{"compound": "low-density non-crystalline InGaZnO4 (mass density 4.75 g/cm³)", "system": "O atom (bonded to 1 Ga and 2 Zn; 3.91 Å from the defect) at interstitial H (charge -1; as a hydroxyl; nearest metals Zn at 2.6 Å, Zn at 2.6 Å, In at 2.7 Å, Ga at 2.8 Å and Ga at 3.1 Å)", "method": "DFT (r2SCAN)", "remark": "not checked against measurements; a learned potential made the glass; metals trap two of the electrons, and in HSE06 such forms are almost never as stable as charge +1; without the cell's charged background, about 0.2 eV higher per unit of positive charge; with the core hole its sign may differ", "ΔEB(O 1s, initial state) with respect to the pristine-film O average [eV]": -0.34, "initial-state ΔBE(O 1s) vs. the same atom without the defect [eV]": -0.02}